bare NiAl(110), surface Al atom (bonded to 6 Ni and 4 Al, and to Ga of the adsorbate; 0.1 Å above the adsorbate-free surface's top heavy atom) beside intact adsorbed GaEt3, coverage 1.08 per nm² | RPBE ΔSCF on r²SCAN+rVV10 geometries (remark: its lab check passed, but had no case like this; its calibration, in a metal, may not carry over; at best metastable, as a reacted form is lower) | core-level Al 2p3/2 binding energy (from the Fermi level, calibrated to one measured line) 72.80 eV
clean AlN(10-10) surface, surface Al atom (bonded to 3 N, and to C of the adsorbate; level with the adsorbate-free surface's top heavy atom) beside intact adsorbed AlMe2Cl, coverage 1.08 per nm² | PBEsol ΔSCF on r²SCAN+rVV10 geometries (remark: its lab check passed, but had no case like this; its calibration, in a metal, may not carry over; at best metastable, as a reacted form is lower) | core-level Al 2p3/2 binding energy (from the vacuum level of the adsorbate-free surface, calibrated to one measured line) 78.20 eV